{"formula": "pristine MgO(100)", "case": "surface Mg atom (bonded to 5 O, and to Br of the adsorbate; 0.1 Å above the adsorbate-free surface's top heavy atom) beside reacted HBr (split into Br (on Mg) and H (on O)), 0.71 nm⁻² coverage", "xc": "HSE06 ΔSCF on r²SCAN+rVV10 geometries", "remark": "its lab check passed, but had no case like this; other products may be lower", "binding energy offset of the magnesium 2p3/2 photoemission peak from the substrate's own peak [eV]": 0.74}